Ta$_4$WN$_4$Cl$_4$ (space group P3m1) (at 4 GPa) was studied in rev-vdW-DF2, where its near-Fermi-level density of states (DOS, window half-width ≈ 0.4 eV) equals 0.529 states/eV per atom.
ThCr2Si2-type BaCo$_2$As$_2$ (spins alternating (100) planes) was studied in LDA, where its near-Fermi-level density of states (DOS, window half-width ≈ 0.4 eV) equals 0.872 states/eV per atom and its max. atomic spin moment m$_s$ equals 0.000 Bohr magnetons.
Hf$_3$Ni$_2$Si$_3$ (space group Cmcm) (+1.6% biaxial strain in the (010) plane, other dimensions held) was studied in PBEsol, where its near-Fermi-level density of states (DOS, window half-width ≈ 0.4 eV) equals 0.536 states/eV per atom, its ΔE vs. the undeformed cell equals 9.298 meV per atom and its average in-plane stress (σ$_{xx}$ + σ$_{yy}$)/2 (tensile > 0) equals 6.123 GPa.
Within LDA, HfZr$_6$TiN$_8$ (space group P2/m) is found to have a near-Fermi-level density of states (DOS, window half-width ≈ 0.4 eV) of 0.341 states/eV per atom.
Within SCAN, SnSi$_5$ (space group P$\bar{3}$m1) (on the lattice of GeSi5) is found to have a near-Fermi-level density of states (DOS, window half-width ≈ 0.4 eV) of 0.083 states/eV per atom.
ZrTa$_3$Nb$_4$N$_8$ (space group P3m1) (at 3 GPa) was studied in PBE, where its near-Fermi-level density of states (DOS, window half-width ≈ 0.4 eV) equals 0.235 states/eV per atom.
Within PBEsol, ordered W$_{0.5}$Mo$_{0.5}$N (space group Cc) (+1% biaxial strain in the (010) plane) is found to have a near-Fermi-level density of states (DOS, window half-width ≈ 0.4 eV) of 0.402 states/eV per atom, a ΔE vs. the undeformed cell of 4.442 meV per atom and an average in-plane stress (σ$_{xx}$ + σ$_{yy}$)/2 (tensile > 0) of 7.276 GPa.
Ta5MoN6 (space group P-6m2) (+1.2% biaxial strain in the (0001) plane) was studied in r2SCAN, where its near-Fermi-level density of states (DOS, window half-width ≈ 0.4 eV) equals 0.161 states/eV per atom, its ΔE vs. the undeformed cell equals 7.604 meV per atom and its average in-plane stress (σ$_{xx}$ + σ$_{yy}$)/2 (tensile > 0) equals 9.250 GPa.
NbPt$_2$Si$_3$ (space group Pmc2$_1$) was studied in r2SCAN, where its near-Fermi-level density of states (DOS, window half-width ≈ 0.4 eV) equals 0.291 states/eV per atom.
Hf$_5$Ga$_3$ (space group P6$_3$/mcm) was studied in PBE, where its near-Fermi-level density of states (DOS, window half-width ≈ 0.4 eV) equals 0.697 states/eV per atom.
ordered W$_{0.25}$Mo$_{0.75}$Te$_2$ (space group Pm) was studied in PBE+rVV10L, where its near-Fermi-level density of states (DOS, window half-width ≈ 0.4 eV) equals 0.341 states/eV per atom.
Within PBE+D3(BJ), W$_3$NbS$_8$ (space group P$\bar{6}$m2) (remark: doubtful) is found to have a near-Fermi-level density of states (DOS, window half-width ≈ 0.4 eV) of 0.188 states/eV per atom.